Calculated properties

We ran GGA-PBE on the (11-20) surface of Ge2SiC in R3m (7.1 Å film) (remark: doubtful: it includes the strain energy of another functional's geometry) and found that its surface energy per unit area is 0.8 J/m².
We ran MACE-MPA-0+D3(BJ) (machine-learned potential) on WMoS4 in P-6m2 and found that its elastic stiffness coefficient c44 is 11.29 GPa and its ν_VRH is 0.258.
When the neutral point defect Ge_i in Ge3N4 in I-43d, no. 220 (28-atom host supercell, N-rich regime) is calculated with MACE-MPA-0+D3(BJ) (machine-learned potential), the formation energy E_f is 7.4 eV.
When Ca2MgP2O8 in R-3m, no. 166 is calculated with MACE-MPA-0 (machine-learned potential) (remark: doubtful: the cell and its end members may not have kept one structure), the mixing enthalpy with respect to R-3m Ca3P2O8 and R-3m Mg3P2O8 is 30.19 meV atom⁻¹.
When InBi(100) in P4/nmm, no. 129 (7.3 Å thick film) is calculated with GGA-PBEsol, the surface energy per unit area is 0.5 J/m².
When LaZnSbO in P4/nmm, no. 129 is calculated with GGA-PBE, the calculated band gap Eg is 0.0 eV.
When a sheet of BiSbS3 in C2/m (1 layer) is calculated with r2SCAN+D3(BJ), the electron affinity is 5.1 eV.
We ran GGA-PBE on the point defect As_Sn in Au2In3Sn in R3m, no. 160 (1 out of 4) and found that its density of states N(E) averaged over approximately EF ± 0.4 eV is 0.354 states/eV per atom.